Computed values

With ωB97M-V/SMD//B3LYP-D4, we obtain for the aqueous cleavage of the Si-Si bond of Si(OH)3-Si(OH)3 (a cluster model of silicon) by OH⁻ (3 further explicit waters, etchant at 1 mol/L, associative path) (remark: this method missed its lab check; B3LYP-D4 and ωB97M-V disagree, so the saddle may be misplaced) a gas-phase electronic part of the Gibbs energy barrier at 25 °C of 28.6 kJ/mol, a continuum solvation part of the Gibbs energy barrier at 25 °C of 20.9 kJ/mol, a zero-point part of the Gibbs energy barrier at 25 °C of -2.6 kJ/mol, a thermal enthalpy part of the Gibbs energy barrier at 25 °C of -0.1 kJ/mol and an entropic (-TΔS) part of the Gibbs energy barrier at 25 °C of 0.3 kJ/mol.

With ωB97M-V/SMD//B3LYP-D4, we obtain for the aqueous cleavage of the Ga-O bond of Ga(OH)2(H2O)-OSn(OH)3 (a cluster model of an oxide of In, Ga, Zn or Sn, such as IGZO or ITO) by HF with H3O⁺ (explicit solvation by 3 extra waters, 1 molar etchant in preassociated form, bond from metal to entering group formed first) (remark: this method missed its lab check; the metal has fewer neighbors than in many solids, so may react far more easily than its film; the metal may hold too few waters; ωB97M-V's barriers on metals are below measured ones; forms with a further bridge, which can be much lower, were left out) a gas-phase electronic part of the Gibbs energy barrier at 25 °C of 42.9 kJ/mol, a continuum solvation part of the Gibbs energy barrier at 25 °C of 12.3 kJ/mol, a zero-point part of the Gibbs energy barrier at 25 °C of -2.5 kJ/mol, a thermal enthalpy part of the Gibbs energy barrier at 25 °C of -2.8 kJ/mol and an entropic (-TΔS) part of the Gibbs energy barrier at 25 °C of 4.3 kJ/mol.

With ωB97M-V/SMD//B3LYP-D4, we obtain for the aqueous cleavage of the Ti-N bond of Ti(OOH)(OH)2-NHTi(OH)3 (a cluster model of titanium nitride in peroxide) by water (3 further explicit waters, in pure water, hydrolysis) (remark: this method missed its lab check; the metal has fewer neighbors than in many solids, so may react far more easily than its film; the metal may hold too few waters; ωB97M-V's barriers on metals are below measured ones; forms with a further bridge, which can be much lower, were left out) a gas-phase electronic part of the Gibbs energy barrier at 25 °C of 21.4 kJ/mol, a continuum solvation part of the Gibbs energy barrier at 25 °C of 14.1 kJ/mol, a zero-point part of the Gibbs energy barrier at 25 °C of -9.7 kJ/mol, a thermal enthalpy part of the Gibbs energy barrier at 25 °C of -1.1 kJ/mol and an entropic (-TΔS) part of the Gibbs energy barrier at 25 °C of 1.7 kJ/mol.

Calculations on B–O bond cleavage in B(OH)2-OSi(OH)3 (a borosilicate glass cluster model) by H3PO4 in aqueous solution (1 M etchant, 4 more waters treated explicitly, associative channel) with ωB97M-V/SMD//B3LYP-D4 (remark: this method missed its lab check) yield a gas-phase electronic part of the Gibbs energy barrier at 25 °C of -74.2 kJ/mol, a continuum solvation part of the Gibbs energy barrier at 25 °C of 54.7 kJ/mol, a zero-point part of the Gibbs energy barrier at 25 °C of 9.7 kJ/mol, a thermal enthalpy part of the Gibbs energy barrier at 25 °C of -3.3 kJ/mol and an entropic (-TΔS) part of the Gibbs energy barrier at 25 °C of 64.7 kJ/mol.

With ωB97M-V/SMD//B3LYP-D4, we obtain for the aqueous cleavage of the Mo-O bond of MoO2(OH)-OMoO2OH (a cluster model of MoO3) by F⁻ (3 further explicit waters, etchant at 1 mol/L, a path on which the metal first binds the new group) (remark: this method missed its lab check; the metal has fewer neighbors than in many solids, so may react far more easily than its film; the metal may hold too few waters; ωB97M-V's barriers on metals are below measured ones; forms with a further bridge, which can be much lower, were left out) a gas-phase electronic part of the Gibbs energy barrier at 25 °C of 38.8 kJ/mol, a continuum solvation part of the Gibbs energy barrier at 25 °C of 15.3 kJ/mol, a zero-point part of the Gibbs energy barrier at 25 °C of -16.9 kJ/mol, a thermal enthalpy part of the Gibbs energy barrier at 25 °C of -1.2 kJ/mol and an entropic (-TΔS) part of the Gibbs energy barrier at 25 °C of -0.4 kJ/mol.

With ωB97M-V/SMD//B3LYP-D4, we obtain for the aqueous oxidation of the Si-H bond of SiH(NH2)2-H (a cluster model of hydrogen-rich nitride or polysilazane) by peracetic acid (3 additional explicit water molecules, 1 M etchant, stepwise oxidation) (remark: this method missed its lab check; probably overstates the barrier, as another protonated group would leave first) a gas-phase electronic part of the Gibbs energy barrier at 25 °C of 34.3 kJ/mol, a continuum solvation part of the Gibbs energy barrier at 25 °C of 28.4 kJ/mol, a zero-point part of the Gibbs energy barrier at 25 °C of -5.7 kJ/mol, a thermal enthalpy part of the Gibbs energy barrier at 25 °C of -1.6 kJ/mol and an entropic (-TΔS) part of the Gibbs energy barrier at 25 °C of 3.8 kJ/mol.

Calculations on the reaction in which H2O2 in water oxidizes the aluminum–nitrogen bond of the AlN model cluster AlCl2(H2O)-NH2 (3 additional explicit water molecules, 1 M etchant, stepwise oxidation) with ωB97M-V/SMD//B3LYP-D4 (remark: this method missed its lab check; B3LYP-D4 and ωB97M-V disagree, so the saddle may be misplaced; probably too high, as this functional overestimates saddles with a long O-O bond; the metal has fewer neighbors than in many solids, so may react far more easily than its film; the metal may hold too few waters; ωB97M-V's barriers on metals are below measured ones) yield a gas-phase electronic part of the Gibbs energy barrier at 25 °C of 143.6 kJ/mol, a continuum solvation part of the Gibbs energy barrier at 25 °C of 33.6 kJ/mol, a zero-point part of the Gibbs energy barrier at 25 °C of -10.2 kJ/mol, a thermal enthalpy part of the Gibbs energy barrier at 25 °C of 1.2 kJ/mol and an entropic (-TΔS) part of the Gibbs energy barrier at 25 °C of -3.5 kJ/mol.

Calculations on neutral W–O bond hydrolysis in WO2(OH)–OWO2OH (WO3 cluster model) in water (hydrolyzed in pure water, 6 more waters included explicitly) with ωB97M-V/SMD//B3LYP-D4 (remark: this method missed its lab check; the metal has fewer neighbors than in many solids, so may react far more easily than its film; the metal may hold too few waters; ωB97M-V's barriers on metals are below measured ones; forms with a further bridge, which can be much lower, were left out) yield a gas-phase electronic part of the Gibbs energy barrier at 25 °C of 73.6 kJ/mol, a continuum solvation part of the Gibbs energy barrier at 25 °C of -19.7 kJ/mol, a zero-point part of the Gibbs energy barrier at 25 °C of -3.1 kJ/mol, a thermal enthalpy part of the Gibbs energy barrier at 25 °C of -2.7 kJ/mol and an entropic (-TΔS) part of the Gibbs energy barrier at 25 °C of 4.0 kJ/mol.

With ωB97M-V/SMD//B3LYP-D4, we obtain for the aqueous cleavage of the Al-As bond of Al(OH)2(H2O)-AsH2 (a cluster model of AlAs) by acid hydrolysis with H3O⁺ (3 further explicit waters, etchant at 1 mol/L, hydrolysis) (remark: this method missed its lab check; the metal has fewer neighbors than in many solids, so may react far more easily than its film; the metal may hold too few waters; ωB97M-V's barriers on metals are below measured ones) a gas-phase electronic part of the Gibbs energy barrier at 25 °C of 102.9 kJ/mol, a continuum solvation part of the Gibbs energy barrier at 25 °C of -70.0 kJ/mol, a zero-point part of the Gibbs energy barrier at 25 °C of 3.9 kJ/mol, a thermal enthalpy part of the Gibbs energy barrier at 25 °C of -3.4 kJ/mol and an entropic (-TΔS) part of the Gibbs energy barrier at 25 °C of 9.1 kJ/mol.

With ωB97M-V/SMD//B3LYP-D4, we obtain for the HF-mediated hydrolysis of the Si–Br bond on halogen-etched silicon in aqueous media (cluster model: Si(SiH3)3–Br) (1 M etchant, 3 more waters treated explicitly, associative channel) (remark: this method missed its lab check; another of the molecules may react from a side branch more easily; rough, as its top isn't a saddle) a gas-phase electronic part of the Gibbs energy barrier at 25 °C of -4.6 kJ/mol, a continuum solvation part of the Gibbs energy barrier at 25 °C of -25.7 kJ/mol, a zero-point part of the Gibbs energy barrier at 25 °C of 9.2 kJ/mol, a thermal enthalpy part of the Gibbs energy barrier at 25 °C of -0.4 kJ/mol and an entropic (-TΔS) part of the Gibbs energy barrier at 25 °C of 55.4 kJ/mol.

With ωB97M-V/SMD//B3LYP-D4, we obtain for the aqueous cleavage of the Si-F bond of Si(SiH3)3-F (a cluster model of silicon after a halogen's etch) by acid hydrolysis with H3O⁺ (2 further explicit waters, etchant at 1 mol/L, direct path with no adduct) (remark: this method missed its lab check; probably too high, as the hydronium must stay beside the bond) a gas-phase electronic part of the Gibbs energy barrier at 25 °C of -1.5 kJ/mol, a continuum solvation part of the Gibbs energy barrier at 25 °C of 27.9 kJ/mol, a zero-point part of the Gibbs energy barrier at 25 °C of 1.3 kJ/mol, a thermal enthalpy part of the Gibbs energy barrier at 25 °C of 0.6 kJ/mol and an entropic (-TΔS) part of the Gibbs energy barrier at 25 °C of 48.1 kJ/mol.

With ωB97M-V/SMD//B3LYP-D4, we obtain for the aqueous acid etch step on an oxidized Ta nitride surface (cluster TaO(OH)2-NHTaO(OH)2, Ta-N bond hydrolyzed with H3O⁺) (hydrolysis reaction, 3 additional explicit waters, etchant concentration 1 mol/L) (remark: this method missed its lab check; the metal has fewer neighbors than in many solids, so may react far more easily than its film; the metal may hold too few waters; ωB97M-V's barriers on metals are below measured ones; forms with a further bridge, which can be much lower, were left out) a gas-phase electronic part of the Gibbs energy barrier at 25 °C of 66.6 kJ/mol, a continuum solvation part of the Gibbs energy barrier at 25 °C of -21.8 kJ/mol, a zero-point part of the Gibbs energy barrier at 25 °C of 2.0 kJ/mol, a thermal enthalpy part of the Gibbs energy barrier at 25 °C of -2.2 kJ/mol and an entropic (-TΔS) part of the Gibbs energy barrier at 25 °C of 4.2 kJ/mol.